Calculated properties

## the gas-phase dissociative electron attachment e⁻ + Ge2H6 → GeH2(GeH3)⁻ + H
r2SCAN-D4//ωB97X-D3(BJ) results
remark: not checked against measurements
thermodynamic energy threshold E_thr at 0 K: 1.33 eV